DFT results

Formula  Symmetry  Theory  net magnetization [μ_B/atom]
Zn2Rh4CoHf  P4/mmm  r2SCAN  0.00
PdCdKF6  Imma  r2SCAN  0.00
PdZn2K3F9  P-3m1  r2SCAN  0.00
Zn2Cr5P6O24  P-1  r2SCAN+U  0.00
ZrVAs  I4/mmm  r2SCAN  0.00
Na2ZnFeP2O8  P2_1/c  r2SCAN+U  0.00
Gd3AsS2  P-3m1  r2SCAN  0.00
AlFe2  I4/mmm  r2SCAN  1.63